Computed values

crystal	system	functional	remark	ΔEB(Zn 1s, initial state) with respect to the pristine-film Zn average [eV]	initial-state chemical shift of the Zn 1s XPS binding energy from the same atom's defect-free value [eV]
amorphous indium zinc oxide with an atomic In:Zn ratio of 1:5	Zn atom (bonded to 4 O; 2.74 Å from the defect) at an O vacancy holding one H (charge +1; as H on metal; the missing O was bonded to 2 In and 2 Zn; nearest metals Zn at 1.9 Å, In at 2.2 Å, In at 2.4 Å, Zn at 2.7 Å and Zn at 3.6 Å)	r²SCAN	not checked against measurements; a learned potential made the glass; without the cell's charged background, about 0.2 eV higher per unit of positive charge; with the core hole its sign may differ	0.21	0.22
amorphous In-Ga-Zn-O (In:Ga:Zn = 1:2:1)	Zn atom (bonded to 3 O; to 4 O without the defect; 1.83 Å from the defect) at an O vacancy (charge 0; the missing O was bonded to 1 In, 1 Ga and 1 Zn; nearest metals Ga at 1.6 Å, Zn at 1.8 Å, In at 2.5 Å, Zn at 3.2 Å and Ga at 3.3 Å)	r²SCAN	not checked against measurements; a learned potential made the glass; with the core hole its sign may differ	0.66	0.57
amorphous In-Zn oxide (In:Zn = 1:2)	Zn atom (bonded to 4 O; to 5 O without the defect; 3.47 Å from the defect) at interstitial H (charge -1; as a hydroxyl; nearest metals Zn at 2.2 Å, Zn at 2.2 Å, Zn at 2.6 Å, In at 2.7 Å and In at 2.9 Å)	r²SCAN	not checked against measurements; a learned potential made the glass; it may ionize in a larger cell; metals trap two of the electrons, and in HSE06 such forms are almost never as stable as charge +1; without the cell's charged background, about 0.2 eV higher per unit of positive charge; with the core hole its sign may differ	-0.17	-0.25
amorphous Ga-Zn oxide (Ga:Zn = 1:5)	Zn atom (bonded to 4 O; 3.67 Å from the defect) (the higher in shift of 2 such) at an O vacancy (charge +2; the missing O was bonded to 2 Ga and 1 Zn; nearest metals Ga at 1.9 Å, Zn at 2.2 Å, Zn at 3.3 Å, Zn at 3.5 Å and Zn at 3.5 Å)	r²SCAN	not checked against measurements; a learned potential made the glass; includes a lasting rearrangement of the glass; without the cell's charged background, about 0.2 eV higher per unit of positive charge; with the core hole its sign may differ	0.10	-0.15
amorphous gallium zinc oxide with an atomic Ga:Zn ratio of 1:2	Zn atom (bonded to 5 O; to 4 O without the defect; 2.53 Å from the defect) at interstitial H (charge +1; as a hydroxyl; nearest metals Ga at 2.2 Å, Ga at 2.4 Å, Zn at 2.5 Å, Zn at 2.7 Å and Zn at 2.9 Å)	r²SCAN	not checked against measurements; a learned potential made the glass; without the cell's charged background, about 0.2 eV higher per unit of positive charge; with the core hole its sign may differ	0.44	0.36
low-density a-InGaZnO4 (ρ = 5.24 g/cm³)	Zn atom (bonded to 3 O and 1 H; to 4 O without the defect; 1.82 Å from the defect) at an O vacancy holding two H (charge 0; as two H on metals; the missing O was bonded to 1 In, 1 Ga and 1 Zn; nearest metals Ga at 1.7 Å, Zn at 2.0 Å, In at 2.6 Å, Zn at 3.0 Å and In at 3.6 Å)	r²SCAN	not checked against measurements; a learned potential made the glass; includes a lasting rearrangement of the glass; with the core hole its sign may differ	0.59	0.82